HSE06 gives AgMnPO5 (space group P-1, no. 2) a calculated band gap of 1.10 eV. HSE06 gives MgB2S4 (space group I4/m) a calculated band gap of 3.19 eV.